Simulation summary

Compound; Case; Functional; Remark; Result
freestanding (110)-oriented ZrO₂ thin film 8 cation layers thick, cut from the ferroelectric orthorhombic Pca2_1 phase; polar along c, each face carrying 3 NH in place of 3 O per 37 Å²; one-shot HSE06 on r2SCAN+rVV10 orbitals and geometries; "not checked against measurements; sensitive to the arrangement of H; the k-mesh can miss a band edge"; "ionisation energy (face with the higher vacuum level) 5.96 eV; ionisation energy (face with the lower vacuum level) 5.50 eV; electron affinity (face with the higher vacuum level) 1.30 eV; electron affinity (face with the lower vacuum level) 0.84 eV; theoretical band gap (counting any surface states) 4.66 eV"
freestanding (001)-oriented Hf₀.₅Zr₀.₅O₂ thin film 6 cation layers thick, cut from the ferroelectric orthorhombic Pca2_1 phase; c as the polar axis, Hf and Zr alternating plane by plane, 26 Å² slab cell with 1 × (F replacing O on its negative face plus F⁻ added on its positive face); HSE06 on r2SCAN+rVV10 geometries; "this method missed its lab check; the k-mesh can miss a band edge"; "ionisation energy (from the bulk band edge, polarization's positive face) 7.52 eV; ionisation energy (from the bulk band edge, polarization's negative face) 8.41 eV"